Simulation summary

clean Ru(0001) surface, H2O adsorbed on a full inhibitor layer of butyl(dimethylamino)dimethylsilane (bound by SiMe2(nBu)(NMe2) → SiC8H20N* + ½ H2; 1.9 per nm²), A = 1.57 nm² per cell by r2SCAN+rVV10 -> closest approach of the molecule's O to any surface Ru atom 2.38 angstrom, Bader net charge of the adsorbate -0.02 e